Computed values

Compound, Space group, System, Method, Remark, Formation enthalpy [eV]
Zr8Ge2C3N3, P-3m1, "neutral V_Zr defect (next to 6 N), vs. pure elements, 48 atoms/cell", PET-OMAD-S (machine-learned potential), -, 4.01
Nb2CuCS2, P3m1, "neutral Cu-on-S antisite (6-fold site), 24-atom cell, from the pure elements", GGA-PBEsol, -, 2.76
Cd4HgTe5, I-4m2, "neutral Hg_Cd defect (site 1 of 2), vs. pure elements, 30 atoms/cell", HSE, doubtful: it includes the strain energy of another functional's geometry, 0.64
Al6PAs5, P-4m2, "neutral V_As defect (site 1 of 3), vs. pure elements, 48 atoms/cell", r²SCAN, -, 4.57
In5GaSe6, P3m1, "neutral In vacancy (site 2 of 5), 36-atom cell, from the pure elements", BEEF-vdW, doubtful: it includes the strain energy of another functional's geometry, 2.16
Hf4TiCN4, I4/m, "neutral V_N defect, vs. pure elements, 30 atoms/cell", SevenNet-0 (machine-learned potential), -, 3.42
ZnPVO5, C2/c, "neutral P_V defect, vs. pure elements, 32 atoms/cell", r2SCAN+D3(BJ), doubtful: the cell's symmetry or starting geometry may have kept it from a lower structure, 6.08
MgCu2In, P63/mmc, "neutral Mg-on-In antisite, 32-atom cell, from the pure elements", r2SCAN+SOC, doubtful: it includes the strain energy of another functional's geometry, 0.24
Zr5TiN6, C2/m, "neutral Ti_Zr defect (site 3 of 3), vs. pure elements, 36 atoms/cell", r2SCAN+SOC, doubtful: it includes the strain energy of another functional's geometry, 0.29
Ga4NAs3, Amm2, "neutral V_N defect, vs. pure elements, 32 atoms/cell", LDA, doubtful: it includes the strain energy of another functional's geometry, 1.54
KSrBrI2, Cmcm, "neutral Sr_I defect, vs. pure elements, 30 atoms/cell", r2SCAN+rVV10, doubtful: it includes the strain energy of another functional's geometry, 5.44
HfTi3C2N2, R-3m, "neutral V_Ti defect (next to 3 C and 3 N), vs. pure elements, 32 atoms/cell", r2SCAN+D3(BJ), -, 6.47
CdZn2Se2Te, P3m1, "neutral V_Cd defect, vs. pure elements, 24 atoms/cell", r2SCAN+SOC, doubtful: it includes the strain energy of another functional's geometry, 3.00
Ti2NbTa2C5, R-3m, "neutral V_Ti defect, vs. pure elements, 40 atoms/cell", GGA-PBEsol, -, 7.73
Pd4Cu3In2, C2/m, "neutral Cu-on-Pd antisite (next to 6 Cu, 3 In and 3 Pd), 36-atom cell, from the pure elements", r²SCAN, -, 0.68
InGa2Al4P7, Imm2, "neutral V_Ga defect (site 1 of 2), vs. pure elements, 28 atoms/cell", r²SCAN, -, 3.70